Within r2SCAN, TiMoTe (I4/mmm) is found to have a density of 7.66 g/cm³, an energy above competing phases of 312 meV/atom, a cohesive energy of 4.44 eV/atom and a states at Fermi level of 0.60 per eV per atom.